formula, space group, theory, result
rhombohedral InAl₃PSb₃, R3m, OFR2, atomic volume 28.1 Å^3/atom
NbAl5, Cm, SevenNet-l3i5 (machine-learned potential), bulk elastic modulus 93 GPa